HZO (HfZrO4) (space group Pc), Zn incorporated on the Hf sublattice, net spin 0 μB at charge 0 and 1 μB at charge -1; DD-r2SCAN (remark: a lower electronic state was found; one charge is never the lowest (negative U); such values missed their lab check); vertical optical emission energy, conduction band to defect, charge 0 before capture 0.10 eV
amorphous indium-zinc oxide (2:1 In:Zn), In atom (neighbours O at 2.06, 2.12, 2.16, 2.29 and 2.38 Å; H at 1.87 Å; nearest metal In at 3.23 Å; 1.87 Å from the defect) at an O vacancy holding one H (charge +1; as H on metal; the missing O was bonded to 4 In; nearest metals In at 1.9 Å, In at 2.1 Å, In at 2.4 Å, In at 2.6 Å and In at 3.3 Å); r2SCAN ΔSCF (remark: not checked against measurements; a learned potential made the glass; without the cell's charged background, about 0.2 eV higher per unit of positive charge); In 3d XPS binding energy shift vs. the mean over In atoms in the defect-free film -0.38 eV
a-In–Ga–Zn–O with cation ratio In:Ga:Zn = 5:1:3, Ga atom (bonded to 4 O; 2.62 Å from the defect) at interstitial H (charge -1; as a hydroxyl; nearest metals Zn at 2.6 Å, In at 2.6 Å, Ga at 2.6 Å, Zn at 2.6 Å and Ga at 2.7 Å); r2SCAN (remark: such values missed their lab check; a learned potential made the glass; it may ionize in a larger cell; metals trap two of the electrons, and in HSE06 such forms are almost never as stable as charge +1; includes a lasting rearrangement of the glass); C_Q(⁷¹Ga) 10.1 MHz; asymmetry η_Q of the quadrupole coupling tensor 0.06
(101) face of alpha-cristobalite SiO2 carrying 4.9 hydroxyls per square nanometre as single silanols, surface O atom (bonded to Si, and to W of the adsorbate; 0.3 Å below the adsorbate-free surface's top heavy atom) beside the adsorbed product of the step O-WCl4* + BEt3 → O-WEtCl3* + BEt2Cl (earlier: WCl5 binds at O-H and loses Cl as HCl), coverage 0.61 per nm²; HSE06 ΔSCF on r2SCAN+rVV10 geometries (remark: its lab check passed, but had no case like this; the product may have lower forms); BE(O 1s) relative to E_vac of the surface prior to adsorption (single-line experimental calibration) 538.03 eV; O 1s chemical shift referenced to the substrate's own O 1s line 0.08 eV
molybdenum phosphide (MoP) (space group P-6m2), Ga diffusion by exchange with a vacancy, on Mo's site, paired with a vacancy of Mo, rich limits set by the pure elements or spontaneous vacancies, ignoring other compounds; RPBE on r2SCAN geometries (remark: the same calculation in r2SCAN missed its lab check; a structure wasn't relaxed in its final electronic state; diffusion in real samples may be far faster); activation energy for diffusion including vacancy formation in the molybdenum-rich limit 5.18 eV; activation energy for diffusion including vacancy formation in the phosphorus-rich limit 3.92 eV
theta-aluminum oxide, complex of Ga incorporated on the Al sublattice and N incorporated on the O sublattice, charge -1, at a 4-fold site of O, Cs symmetry; RPBE at r2SCAN's lattice; length of the defect's N-Ga bond 1.809 Å
shorted ferroelectric capacitor with P4mm PbZr0.5Ti0.5O3(001) meeting the terminal Rh plane of RhAl(001) at both interfaces, 17 cation planes thick, ending in PbO, ordered alloy, CsCl-type RhAl strained to fit the film, abrupt single-domain model, at the interface that the polarization points away from; r2SCAN+rVV10 (remark: not checked against measurements; the electrode is strained by up to 5.2%); number of contacts per unit area between film O and electrode Rh atoms 6.3 per nm²; minimum distance between O in the film and Rh in the electrode 1.92 Å; mean separation of film O and electrode Rh atoms in contact across the interface 1.96 Å; number of contacts per unit area between film Pb and electrode Rh atoms 6.3 per nm²; minimum distance between Pb in the film and Rh in the electrode 2.64 Å; mean separation of film Pb and electrode Rh atoms in contact across the interface 2.64 Å
bare Cu(111), C atom (in C2H6Al; bonded to 3 H and Al; one of 2 alike) of the adsorbed product of the step AlMe3 → AlMe2* + Me*, coverage 1.14 per nm²; r2SCAN ΔSCF on r2SCAN+rVV10 geometries (remark: its lab check passed, but had no case like this; the product may have lower forms); binding energy of the C 1s photoemission line (zero at the Fermi level, calibrated using one measured line) 283.03 eV
titanium disilicide (TiSi2) (space group Cmcm), Sb incorporated on the Si sublattice, the lowest of the inequivalent sites, rich limits set by the pure elements or spontaneous vacancies, ignoring other compounds; RPBE on r2SCAN geometries (remark: not checked against measurements); Sb impurity formation energy in the Ti-rich limit, referenced to bulk Sb 0.94 eV; Sb impurity formation energy in the Si-rich limit, referenced to bulk Sb 1.63 eV
PtSSe/ZrS2 van der Waals bilayer in AbC AbC stacking, upper PtSSe layer with S facing ZrS2, Se facing vacuum and Pt in between, sites lettered from the bottom, anions in capitals, strained to a common lattice; optB86b-vdW (remark: not checked against measurements; sensitive to the choice of valence shells); van der Waals gap (distance between facing atomic planes) 2.772 Å
initially clean Mo(110) with 7.2 Cl atoms added per nm², recoil ejection of MoCl from the surface, kick along the outward normal to the group MoCl as a whole with ligands that it shared with its neighbours, which has 10 Mo-Mo, 1 Mo-Cl and 2 Cl-Mo bonds to the surface and whose Mo lies 1.90 Å below the highest atom, 0.84 nm² cell at 0 K; r2SCAN molecular dynamics (remark: this method missed its lab check on differences between elements' cohesive energies; it probably has to squeeze past another atom; the threshold for a recoil of one of its atoms alone could be quite different); E_th for recoil ejection 10.1 eV; ratio of the recoil energy threshold to the removal energy with atoms held fixed 1.24
amorphous indium-gallium oxide (2:1 In:Ga), Ga atom (bonded to 4 O at 1.80 to 1.97 Å), defect-free, quenched sample 5; HSE06 on r2SCAN geometries (remark: such values missed their lab check; a learned potential made the glass); C_Q(⁷¹Ga) 31.9 MHz
bare AlN(10-10) surface, surface Al atom (bonded to 3 N; 2.8 Å below the adsorbate-free surface's top heavy atom) beside intact adsorbed BF3, coverage 1.08 per nm²; PBEsol ΔSCF on r2SCAN+rVV10 geometries (remark: its lab check passed, but had no case like this; at best metastable, as a reacted form is lower; a bond of the surface opens); Al 2p3/2 chemical shift referenced to the substrate's own Al 2p3/2 line 1.00 eV
an O vacancy holding two H in amorphous Ga-Zn oxide (Ga:Zn = 1:5); HSE06 (remark: a learned potential made the glass; not checked against measurements); site-to-site spread (one standard deviation) of the lowest elementary-hop barrier from two metal-coordinated H to one metal-coordinated H plus a hydroxyl in the 0 charge state 0.49 eV; between-site standard deviation of the lowest one-step barrier height ΔE‡ for converting a pair of M–H species to H2 (net charge 0) 0.33 eV
B_Nb in a-NbN, mean over sites; RPBE on r2SCAN geometries (remark: not checked against measurements; a learned potential made the glass; sites were chosen for an easy hop of the host's atom); energy barrier for hopping into an adjacent Nb vacancy 1.16 eV
aqueous OH⁻ cleavage of the Sn-O bond in Sn(OH)3-OIn(OH)2(H2O), a cluster model of an oxide of In, Ga, Zn or Sn (e.g. IGZO, ITO), 3 further explicit waters, etchant at 1 mol/L, hydrolysis; ωB97M-V/C-PCM//B3LYP-D4 (remark: this method missed its lab check; includes the metal's uptake of water; the metal may hold too few waters; forms with a further bridge, which can be much lower, were left out); Gibbs free energy of the product complex relative to the separated reactants at 25 °C -120.2 kJ mol⁻¹
niobium disilicide (NbSi2) (space group P6_222), In hopping between interstitial positions; optB86b-vdW on r2SCAN geometries (remark: not checked against measurements); energy barrier for migration parallel to [001] 1.87 eV; barrier to long-range 3D migration 2.15 eV; transition-state solution energy of In, highest saddle, vs. elemental bulk In 6.56 eV
layer of atomic F on the Si-terminated tetragonal WSi2(112) surface, 4.8 F atoms/nm²; BEEF-vdW on rescaled rev-vdW-DF2 geometries (remark: the same calculation in rev-vdW-DF2 missed its lab check on pure metals); ⟨E_ads⟩ per F, reference HF(g) − ½ H2(g), negative if exothermic -1.71 eV
wurtzite GaN (space group P63mc), In on Ga's site next to interstitial Ga, charge +3, atom: Ga with 4 N at 1.93 to 2.31 Å and 6 Ga at 2.38 to 2.63 Å, part of the defect; r2SCAN ΔSCF (remark: such values missed their lab check, which had only other elements); change in gallium 2p binding energy from its perfect-crystal value 2.70 eV; initial-state component of the gallium 2p XPS chemical shift, referenced to the defect-free host 2.99 eV; screening contribution to the Ga 2p binding-energy shift with respect to the pristine crystal -0.29 eV
reaction Cu(hfac)(cod)(g) + 3 Al(C2H5)3(g) → CuAl2(s) + Al(C2H5)2(hfac)(g) + cod(g) + 7 C2H4(g) + 7/2 H2(g), cod: 1,5-cyclooctadiene, hfac: hexafluoroacetylacetonate; RPBE//rev-vdW-DF2 (remark: this method missed its lab check, putting depositions too far uphill); electronic reaction energy ΔE_r 3.02 eV; free energy of reaction, ΔG_r, at 200 °C and a partial pressure of 1 bar for each gas -3.13 eV; free energy of reaction, ΔG_r, at 300 °C and a partial pressure of 1 bar for each gas -4.21 eV; free energy of reaction, ΔG_r, at 400 °C and a partial pressure of 1 bar for each gas -5.28 eV
Zn4SeS3 (space group P-43m), As incorporated on the S sublattice, an ordered alloy; DD-RSH-CAM; nearest-neighbour As–Se distance, charge state +2 2.45 Å; off-center distance of the As dopant, charge state +2 0.74 Å; nearest-neighbour As–Zn distance, charge state +1 2.55 Å; off-center distance of the As dopant, charge state +1 0.01 Å; nearest-neighbour As–Zn distance, charge state 0 2.41 Å; off-center distance of the As dopant, charge state 0 0.09 Å
bare Rh(111), band of the up-and-down vibration of H bonded to three Rh (one mode per cell) at the reacting site before the step NMe2* + H* → HNMe2 (earlier: HNMe2 dissociates at a bond to H), 1.0 nm² cell; r2SCAN+rVV10; contribution of the assigned motion to the band 79 %
sinoite (disilicon dinitride oxide), Sc incorporated on the Si sublattice, charge 0, spin 1/2, about C1 symmetry, nucleus: Si with 1 O at 1.61 Å and 3 N at 1.71 to 1.75 Å, 1.75 Å from the atom with the most spin; HSE06 (remark: the isotropic part lacks core polarization); isotropic hyperfine interaction with the ²⁹Si nucleus 27.1 MHz; axial component b of the ²⁹Si hyperfine tensor (A∥ = a + 2b) 0.19 MHz
antimony(III) telluride (Sb2Te3), primary knock-on tellurium atom, tetradymite structure, bonded to 6 Sb, 140-atom cell at 0 K, at r2SCAN+rVV10's lattice, kicked along [0.66 -1 0.34 -0.02], 48° from pointing at a bonded neighbour, on a line that passes 0.9 Å from the Te atom 4.2 Å ahead, one trajectory after a recoil of 15.7 eV; r2SCAN molecular dynamics; ΔE_pot at 883.52 fs (relative to the pristine crystal) 7.73 eV; ΔE_pot at 1326.02 fs (relative to the pristine crystal) 6.31 eV